compound & space group & system & lab value & method & result \\
\hline
orthorhombic scandium(III) telluride (Sc2Te3) & Fddd, No. 70 & shear strain of +1.2% between the [100] and [001] directions & - & r2SCAN meta-GGA & calculated lowest direct band-gap energy E_dir 0.358 eV \\
tetragonal Na2SnCl4I2 & I4/mmm, No. 139 & - & - & GW (G0W0@r²SCAN) & calculated lowest direct band-gap energy E_dir 4.008 eV; median ħω of optical transitions 9.974 eV \\
tetragonal Cs2PdZnBr6 & I4/mmm, No. 139 & - & - & DD-r²SCANH & calculated lowest direct band-gap energy E_dir 3.144 eV; median ħω of optical transitions 9.234 eV \\
trigonal magnesium nitride (Mg3N2) & P-3m1, No. 164 & (11-20)-plane biaxial strain: -3% & unstrained Mg3N2 (anti-bixbyite, Ia-3): band gap = 2.8 eV & optB88-vdW & calculated lowest direct band-gap energy E_dir 1.821 eV \\
monoclinic C10H4Cl2N4Se4 & P2_1/c, No. 14 & - & - & HSE06+D3 & calculated lowest direct band-gap energy E_dir 2.225 eV \\
monoclinic yttrium oxide & C2/m, No. 12 & - & Y2O3 (cubic, Ia-3): band gap = 5.6 eV & evGW0@PBEsol & calculated lowest direct band-gap energy E_dir 6.120 eV \\
rhombohedral cadmium cyanamide (CdCN2) & R-3m, No. 166 & shear strain of +3.6% between the [11-20] and [0001] directions & - & HSE12 & calculated lowest direct band-gap energy E_dir 4.055 eV \\
hexagonal LaSeH & P-6m2, No. 187 & - & - & HSEsol & calculated lowest direct band-gap energy E_dir 3.142 eV; median ħω of optical transitions 6.011 eV \\